DFT results

Compound, Space group, Case, Functional, Remark, Result
Al4N3P, No. 6, "neutral V_Al (site 3 of 4), under +1.5% of biaxial strain in the (001) plane (on the ordered crystal's own axes), 32-atom cell, from the pure elements", DFT-PBE, -, formation energy E_f 4.74 eV
Sn2GeSiC2N8, No. 6, -, PBE+D3, doubtful: it includes the strain energy of another functional's geometry, ΔEf 0.37 eV per atom